{"compound": "thortveitite (Sc2Si2O7)", "space_group": "C2/m", "method": "DFT-LDA", "mean nearest-neighbour (NN) distance of scandium for a coordination number of 6 [Å]": 2.097}